Compound; Space group; Case; Theory; Remark; Result
gas-phase dissociative electron attachment e⁻ + InMe(OAc) → InMe + OAc⁻; -; -; CCSD(T)//ωB97X-D3(BJ); not checked against measurements; thermochemical threshold energy at 0 K -0.32 eV
rutile GeO2; P42/mnm; As on Ge's site next to a vacancy of Ge, charge -3, atom: As with 6 O at 1.71 to 1.95 Å, part of the defect; r2SCAN ΔSCF; such values missed their lab check; "core-level As 3d binding-energy shift (relative to As on Ge's site at charge +1) -1.79 eV; initial-state part of the As 3d shift (relative to As on Ge's site at charge +1) -1.79 eV; final-state (screening) part of the As 3d shift (relative to As on Ge's site at charge +1) 0.00 eV"
amorphous In-Zn mixed oxide with a molar In-to-Zn ratio of 1:2; -; "O atom (of a hydroxyl; neighbours Zn at 1.98 Å (which has 4 O), Zn at 2.12 Å (4 O), In at 2.57 Å (6 O); H at 0.973 Å; 0.97 Å from the defect) at interstitial H (charge -1; as a hydroxyl; nearest metals Zn at 2.5 Å, Zn at 2.5 Å, Zn at 2.7 Å, In at 2.9 Å and Zn at 3.1 Å)"; HSE06 ΔSCF on r2SCAN geometries; "a learned potential made the glass; it may ionize in a larger cell; metals trap two of the electrons, and in HSE06 such forms are almost never as stable as charge +1; includes a lasting rearrangement of the glass; without the cell's charged background, about 0.2 eV higher per unit of positive charge"; core-level O 1s binding-energy shift (relative to its element's mean in the defect-free film) 1.72 eV
InGaZnO4 (space group R3m) doped with 3.1×10²¹ cm⁻³ H on 6.25% of the O sites; -; crystal with Ga and Zn in separate layers, periodic array of neutral dopants, site beside 1 Ga and 3 Zn, at the undoped r2SCAN lattice; r2SCAN; not checked against measurements; "mean linear lattice strain if the cell were freed 0.302 %; lattice strain along c if the cell were freed 1.054 %; lattice strain perpendicular to c if the cell were freed -0.074 %; linear lattice strain per dopant density 0.98 Å³; computed change in the band gap from the dopants' lattice strain alone -0.054 eV"
gas-phase dissociative electron attachment e⁻ + W(NtBu)(NMe2) → W(NtBu) + NMe2⁻; -; -; r2SCAN-D4//ωB97X-D3(BJ); "not checked against measurements; a ground state's spin is unsure"; thermochemical threshold energy at 0 K 3.26 eV
Co(0001) (clean surface); -; "reaction Ru(EtCp)2 → C14H17Ru* + H* (by C-H scission; Ru(EtCp)2 = bis(ethylcyclopentadienyl)ruthenium) at a full inhibitor layer of acetic acid (bound by AcOH → C2H3O2* + ½ H2; 6.8 per nm²), in-plane cell area 1.47 nm²"; optB88-vdW//r2SCAN+rVV10; "not checked against measurements; an unconfirmed saddle; the inhibitors move aside, over an unknown barrier"; "transition-state energy (relative to the separated reactants) 1.29 eV; activation barrier (from the adsorbed state) 2.09 eV; shift of the transition-state energy by the inhibitor (inhibited less uninhibited surface, each at its best site) 1.74 eV"
amorphous Si3N4 with 4.3 NH2 and 4.3 NH per nm²; -; "reaction Mo(NMe2)4 → MoC8H24N4* (in which the surface's N-Si bond parts; Mo(NMe2)4 = tetrakis(dimethylamido)molybdenum), 1.16 nm² cell"; HSE06-D3(BJ)//r2SCAN+rVV10; "r2SCAN+rVV10 missed its lab check on barriers; a structure isn't fully relaxed; its edge-sharing tetrahedra may be unusually reactive; one patch of a glass that a learned potential made; the adsorbed and transition states count from slightly different forms of the surface; the slab has a lower form"; activation barrier (from the adsorbed state) 1.58 eV
NiAl(110) surface carrying 13.0 adsorbed bromine atoms per nm², with no adsorbates beforehand; -; removal of one surface atom as AlBr3(g), 0.92 nm² slab cell; r2SCAN+rVV10; "not checked against measurements; a rebuilt layer, which a real surface needn't reach; an upper bound"; removal energy (at the easiest site found, with any ligands taken from the surface) 0.97 eV